[r2SCAN] 4H-SiC (space group P63mc), B on Si's site next to Mg on Si's site, 4H polytype, charge -1, C1 symmetry, atom: the defect's B, with 4 C as neighbours (remark: the ground state's spin is unsure): on-site force constant (stiffest axis, with all other atoms held) = 18.2 eV/Å², on-site force constant (middle axis, with all other atoms held) = 15.2 eV/Å², on-site force constant (softest axis, with all other atoms held) = 11.4 eV/Å²
[r2SCAN] Ge, N_Ge–As_Ge complex, at the measured lattice, charge 0, C3v symmetry, atom: the defect's N, with 3 Ge as neighbours: on-site force constant (stiffest axis, with all other atoms held) = 15.7 eV/Å², on-site force constant (middle axis, with all other atoms held) = 15.6 eV/Å², on-site force constant (softest axis, with all other atoms held) = 2.74 eV/Å²